{"formula": "Ba2LuScAu2Te6", "sg": "C2/m", "xc": "optPBE-vdW", "average electron effective mass [mₑ]": 0.61}